Compound	Space group	Functional	Result
HfGaAl	Imma	r2SCAN	mean Bader charge (Hf) 0.92 e; mean Bader charge (Ga) -1.37 e; mean Bader charge (Al) 0.45 e
RbCuPuS3	Cmcm	r²SCAN+rVV10	mean Bader charge (Rb) 0.83 e; mean Bader charge (Cu) 0.47 e; mean Bader charge (Pu) 1.90 e; mean Bader charge (S) -1.07 e